Calculated properties

We ran DFT (r2SCAN) on hexagonal Sr2Mg12Pt7 (space group P-6, #174) (metal: Mg) and found that its reduction potential vs. Mg is 0.12 V, its Mg capacity of the first reduction step is 146 mAh/g, its oxidation potential vs. Mg metal is 0.18 V and its theoretical Mg capacity of the first oxidation plateau is 102 mAh/g.